Q: What does GGA-PBEsol give for an anatase cell of 8 TiO2 units with 2 Sc and 1 W occupying Ti positions (lowest in energy of the arrangements tried, relaxed to σij = 0, P1 space group, ideal anatase frame with a ≤ b, one domain, fixed-strain response at 0 K) (remark: the same calculation in r2SCAN+rVV10 missed its lab check; functionals disagree on whether it's polar; seems to include a switch that may be irreversible; the cell is polar, so this may be a frozen ferroelectric's response)?
A: The secant permittivity along a between ±1 MV/cm is 86.0, the P(1 MV/cm) − P(0) along a in the stiffer sense is 5.41 μC/cm², the Wst (1 MV/cm, E ∥ a, stiffer sense) is 2.38 J/cm³, the ΔPa at E = 1 MV/cm (softer polarity) is 9.64 μC/cm² and the Wst (1 MV/cm, E ∥ a, softer sense) is 2.60 J/cm³.

Task: estimate the PBE0-D3(BJ) result for the gas-phase reaction Bi(NiPr2)3 → BiH(NiPr2)2 + iPrN=CMe2.
Answer: absolute wavenumber of the transition state's imaginary normal mode 563 1/cm, length of the C-H bond being cleaved at the first-order saddle point 1.322 Å, length of the Bi-N bond being cleaved at the first-order saddle point 2.597 Å and transition-state Bi-H bond length (bond being formed) 2.030 Å

Q: What does ωB97M-V//r2SCAN+rVV10 give for the reaction C2H5O* + H* → EtOH at a full inhibitor layer of ethanol (bound by EtOH + OH* → C2H5O* + H2O; 3.4 per nm²) on amorphous SiO2 film surface with an areal OH density of 4.1/nm² (surface cell area 1.45 nm²) (remark: r2SCAN+rVV10 missed its lab check on layers' densities and losses; a lower path may exist; one patch of a glass that a learned potential made; the products lie above the transition state; the slab has a lower form)?
A: The activation barrier is 1.69 eV.

Q: What does transition-state theory on r2SCAN-D4//PBE0-D3(BJ) give for the gas-phase reaction Zr(NMe2)3(NEt2) → ZrH(NMe2)3 + EtN=CHMe (remark: not checked against measurements; the saddle lies below the separated products)?
A: The base-10 logarithm of the high-pressure limiting rate constant (in s⁻¹) at 200 °C is -4.4, the base-10 logarithm of the high-pressure limiting rate constant (in s⁻¹) at 300 °C is -1.4 and the base-10 logarithm of the high-pressure limiting rate constant (in s⁻¹) at 400 °C is 0.8.

Q: What does rev-vdW-DF2 give for the reaction Rh(chd)* → Rh* + chd* on Rh(111) (chd: 1,3-cyclohexadiene) (remark: this method puts whole depositions too far uphill)?
A: The reaction energy for separately adsorbed reactants and products is 0.13 eV.

Q: What does transition-state theory on optB88-vdW//r2SCAN+rVV10 give for the reaction Ru(tmm)(CO)3 → Ru(tmm)(CO)2* + CO (Ru(tmm)(CO)3 = tricarbonyl(trimethylenemethane)ruthenium) at a full inhibitor layer of trichloro(propyl)silane (bound by Si(nPr)Cl3 + H* → SiC3H7Cl2* + HCl; 2.6 per nm²) on amorphous Si3N4 film surface with NH2 and NH site densities of 4.3 and 4.3 nm⁻², respectively (1.16 nm² surface unit cell, gas-phase pressure of 10 Pa) (remark: not checked against measurements; a higher saddle may lie on the way; from a constrained structure, not a true saddle; its edge-sharing tetrahedra may be unusually reactive; one patch of a glass that a learned potential made; the slab has a lower form; with estimated vibrations)?
A: The log10 of net reaction events per site per second at 150 °C, disregarding competing reactions is -20.3, the log10 of net reaction events per site per second at 250 °C, disregarding competing reactions is -16.4 and the log10 of net reaction events per site per second at 350 °C, disregarding competing reactions is -13.8.

Q: What does transition-state theory on r2SCAN+rVV10 give for the reaction O-H* + Ti(NMe2)4 → O-Ti(NMe2)3* + HNMe2 (Ti(NMe2)4 = tetrakis(dimethylamido)titanium) at a full inhibitor layer of butanethiol (bound by BuSH + OH* → C4H9S* + H2O; 2.7 per nm²), less one molecule per cell, on amorphous TiO2 with 4.1 OH per nm² (1.46 nm² cell, gas at 10 Pa) (remark: not checked against measurements; one patch of a glass that a learned potential made; with estimated vibrations)?
A: The Arrhenius activation energy of the reaction from the adsorbed state at 250 °C is 0.50 eV, the log10 of the frequency factor for reaction of the adsorbed molecule in s⁻¹ at 250 °C is 13.1, the log10 of the first-order rate constant for reaction of the adsorbed species, in s⁻¹, at 250 °C is 8.2, the base-10 logarithm of the reverse rate coefficient in s⁻¹ at 250 °C is 6.7 and the log10 of the reaction probability per impingement at T = 250 °C is 0.0.

Task: estimate the r2SCAN + T-matrix result for a Be dopant on a C site in 3C-silicon carbide (neutral charge state, spin magnetic moment 2 μB) (remark: not checked against measurements; leaves out scattering by the defect's spin or reorientation).
Answer: resonant frequency of phonon–defect scattering 4.5 THz

Task: estimate the r2SCAN+rVV10 result for a T-phase (P42/nmc) HfO2 (112) film with 8 layers of metal ions and vacuum on both sides (indexed with a = 3.6 Å, b = 3.6 Å, c = 5.2 Å, coverage of 1 H2O per 36 Å² on each surface) (remark: not checked against measurements; it may have no barrier to the lower form; sensitive to the arrangement of H; only metastable).
Answer: layer-averaged bond length for cation layer 1 (layer 1 at the face with the higher vacuum level) 2.075 Å, layer-averaged bond length for cation layer 2 (layer 1 at the face with the higher vacuum level) 2.102 Å, layer-averaged bond length for cation layer 3 (layer 1 at the face with the higher vacuum level) 2.166 Å, layer-averaged bond length for cation layer 4 (layer 1 at the face with the higher vacuum level) 2.122 Å, layer-averaged bond length for cation layer 5 (layer 1 at the face with the higher vacuum level) 2.128 Å and layer-averaged bond length for cation layer 6 (layer 1 at the face with the higher vacuum level) 2.158 Å

Task: estimate the GGA-PBEsol result for Ta_2 cluster on the clean TiN(100) surface (lowest-energy structure found, unreacted with the surface) (remark: the same calculation in r2SCAN+rVV10 missed its lab check).
Answer: Eb/n relative to isolated adatoms (positive = attractive) 1.40 eV, E_detach (one atom to an isolated adatom) 2.80 eV, E/atom above the bulk metal 2.80 eV and average energy per atom needed to remove all atoms of the cluster from the surface to vacuum as free atoms 6.13 eV

Q: What does PBE0-D3(BJ) give for the gas-phase reaction SiI3N(C(CH3)(NCH3))(CH3) → SiI3NHCH3 + CH3NCCH2 (remark: not checked against measurements)?
A: The ΔH_298K of reaction is 176.4 kJ/mol and the ΔS at 298 K and 1 bar is 203 J/(mol K).

Q: What does rev-vdW-DF2//r2SCAN+rVV10 give for AlMeCl2 adsorbed on Si0.5Ge0.5(100)-(2×1), with one H on each dimer atom (molecular adsorption, coverage 0.82 nm⁻²) (remark: not checked against measurements; one random arrangement of the alloy; counts from the monomer, though the vapour can be largely dimers)?
A: The adsorption energy, defined as E(adsorbate/surface) − E(surface) − E(free adsorbate) is -0.69 eV.

Task: estimate the r2SCAN+rVV10 result for perovskite SrTiO3:Ba (1 Ba_Sr per 4 f.u.) ((111) film clamped to the lattice of SrRuO3, space group Pm, pseudocubic axes a ≤ b ≤ c) (remark: this method missed its lab check; functionals disagree on how polar it is; for one orientation of the dopants; the cell is polar, so this may be a frozen ferroelectric's response; r2SCAN+rVV10 missed a lab check of how strain shifts anatase's soft mode; omits the quantum motion that keeps real SrTiO3 non-polar).
Answer: frequency of the a-polarised soft phonon 87 1/cm, frequency of the b-polarised soft phonon 87 1/cm, frequency of the soft mode polarized along c 87 1/cm, soft-mode fraction of the ionic dielectric constant along a 0.83, soft-mode fraction of the ionic dielectric constant along b 0.10 and fraction of the c-axis ionic permittivity due to the soft mode 0.10

Q: What does rev-vdW-DF2 give for the elementary step *Zn(acac) → *Zn + *acac over Ni(111) (acac: acetylacetonate) (remark: this method missed its lab check)?
A: The barrier height from the adsorbed reactant to the transition state is 0.42 eV.

Task: estimate the r2SCAN+rVV10 result for polar orthorhombic (Pca21) HfO2 with Ca on 3.12% of the cation sites and compensating vacancies on 1.56% of the O sites ((111) film at -2% biaxial strain, one quasi-random Hf31CaO63 cell, lowest unconstrained path found for polarization reversal in 32 formula units).
Answer: cell volume per cation at the saddle point 32.82 Å³ and computed band gap (at the transition state) 4.22 eV

Q: What does detailed balance with unit sticking on rev-vdW-DF2 give for Si(CH3)3(N(C(CH3)(NCH3))(CH3)) adsorbed on the (0001) surface of ruthenium (remark: this method missed its lab check on binding energies)?
A: The log10(kd/s⁻¹) for desorption at 200 °C is -0.3, the log10(kd/s⁻¹) for desorption at 300 °C is 3.6 and the log10(kd/s⁻¹) for desorption at 400 °C is 6.2.

Q: What does ωB97X-D3(BJ) give for gaseous IrS⁺ (quintet, cation of: iridium monosulfide)?
A: The Ir partial atomic charge (Hirshfeld) is 0.74 e, the S partial atomic charge (Hirshfeld) is 0.26 e, the Hirshfeld spin density on Ir is 2.62 and the Hirshfeld spin density on S is 1.38.

Q: What does ωB97X-D3(BJ) give for gaseous SiH3(OAc)⁺ (doublet, in loosely held pieces, cation of: (acetato)silane)?
A: The zero point energy (ZPE) is 1.964 eV.

Q: What does PBE0-D3(BJ)//ωB97X-D3(BJ) give for gaseous C6H5I (name: iodobenzene) (remark: not checked against measurements)?
A: The AEA is 0.47 eV and the negative-ion vertical detachment energy is 2.09 eV.

Q: What does optB86b-vdW on r2SCAN geometries give for a neutral Co vacancy in cubic cobalt disilicide [Fm-3m] (remark: not checked against measurements)?
A: The E_f (bulk Co reference) is 2.11 eV.

Q: What does ωB97X-D3(BJ) give for gaseous P4 (name: tetraphosphorus)?
A: The length of the P-P bond is 2.166 Å.

Q: What does ωB97X-D3(BJ) give for gaseous CuCl(C2Me2) (name: (2-butyne)chlorocopper)?
A: The Cu partial atomic charge (Hirshfeld) is 0.36 e, the Cl partial atomic charge (Hirshfeld) is -0.46 e and the Hirshfeld charge on the 2-butyne ligand is 0.10 e.

Task: estimate the HSE06 ΔSCF on r2SCAN geometries result for an O atom (of a hydroxyl; neighbours Ga at 1.98 Å (which has 5 O), In at 2.20 Å (6 O), Zn at 2.30 Å (5 O); H at 0.969 Å; 0.97 Å from the defect) at interstitial H (charge +1; as a hydroxyl; nearest metals Zn at 2.5 Å, Ga at 2.5 Å, In at 2.6 Å, Zn at 2.6 Å and In at 2.9 Å) in amorphous InGaZnO4 (remark: a learned potential made the glass; includes a lasting rearrangement of the glass; without the cell's charged background, about 0.2 eV higher per unit of positive charge).
Answer: O 1s core-level binding energy shift relative to the O average in the defect-free film 1.68 eV

Q: What does HSE give for interstitial O in a stack of monoclinic HfO2(010) between Mo(110) electrodes with 5.6 more O per nm² (d = 1.5 Å from the electrode's outermost plane, interface 2, 9.4×10¹³ cm^-2) (remark: one site in one model; not checked against measurements)?
A: The defect formation energy, EF set by the metal electrode, μ from the total energy of the O2 molecule is -3.76 eV.